Calculated properties

* SeS (P1), +3% biaxial strain in the (001) plane: PBEsol+D3(BJ) CBM effective mass 0.87 m_0
* Sc2InAl2N5 (P-1): optB88-vdW calculated energy band gap 1.8 eV